Computed values

[PET-OMat-S (machine-learned potential)] YSi3 (space group I4/mmm, tetragonal), Ca_Y center (17-fold site), 1 in 8: substitutional energy = 0.72 eV
[PBEsol] Ru2CoNi2Al3 (space group R3m, rhombohedral): DOS near EF (about ±0.4 eV) = 0.764 states/eV per atom, electron spin polarization in an energy window around EF = -36.84 %, highest spin moment of any atom = 1.682 μB
[r2SCAN] (0 1 0)-oriented CdHgS2 surface (space group Pmc21, orthorhombic), 7.2 Å film: ionization energy = 6.05 eV
[r2SCAN+rVV10] CrSCl (space group Pmmn), sheet, 1 layer: computed energy band gap = 1.21 eV
[HSE06] HfZrSi2Se8 (space group I-4, tetragonal): computed energy band gap = 0.48 eV
[HISS] PtCu2Al (space group I-4m2), (100) surface, 5.6 Å film: computed energy band gap = 0.00 eV
[HISS] (1 0 0)-oriented CaNi2P4 surface (space group Fddd, orthorhombic), 3.8 Å film (remark: doubtful: it includes the strain energy of another functional's geometry): surface energy per unit area = 0.82 J m-2
[HSE06] Hf2Ni4ZnGa (space group P-3m1), (10-10) surface, 10.5 Å film: DOS near EF (about ±0.2 eV) = 0.424 states/eV per atom
[PBEsol+DMFT] Ba3CrN3 (space group P63/m), (0001) surface, 5.4 Å film: computed energy band gap = 0.00 eV
[PBEsol] Pb4SnSe2Te3 (space group C2/m, monoclinic) (remark: doubtful: it relaxed to a cell whose proportions differ from the given one's by over 8%): θD from elastic constants = 199.1 K
[SCAN+rVV10] Ag2Cr2SiS6 (space group C2/m, monoclinic), P_S center (3-fold site), 1 in 18 (remark: not the ground state; doubtful: it includes the strain energy of another functional's geometry): substitutional energy = 1.92 eV
[r2SCAN+rVV10] (0 1 0)-oriented Be2ZnTe3 surface (space group Cc, monoclinic), 12.2 Å film: surface energy per unit area = 0.52 J m-2